formula	space group	method	remark	energy of formation [eV/atom]
indium sulfide (In₃S₄)	C2/m, no. 12	PET-OMat-S (machine-learned potential)	-	-0.52
CoCu₆ intermetallic	R3̄, no. 148	r2SCAN meta-GGA	-	0.07
RhBO₃	R3̄c, no. 167	DFT-LDA	doubtful: it includes the strain energy of another functional's geometry	-1.85
K3Ag2AuAs2	P21/m	PBEsol+D3(BJ)	doubtful: it includes the strain energy of another functional's geometry	-0.32
lithium neptunium sulfide (Li₃NpS₄)	C2/c, no. 15	DFT-LDA	doubtful: it includes the strain energy of another functional's geometry	-1.31
TiSn2Te6	R-3	rev-vdW-DF2	-	-0.29
ordered In₀.₇₅Ga₀.₂₅Sb	I2₁2₁2₁, no. 24	DFT (PBEsol)	-	-0.08
AuAlTi2O6	P4/mmm	r2SCAN meta-GGA	-	-2.02
barium cadmium indium silicide (Ba₂Cd₄InSi₃)	P4̄m2, no. 115	PET-OMat-S (machine-learned potential)	-	-0.22
Hf₃MoC₂N₂	R3̄m, no. 166	r2SCAN meta-GGA	-	-1.32
Co₅Fe₃ intermetallic	Cmmm, no. 65	HSE06 hybrid DFT	doubtful: it includes the strain energy of another functional's geometry	-0.32
ErZrCo₂ intermetallic	Amm2, no. 38	MACE-MPA-0 (machine-learned potential)	-	-0.24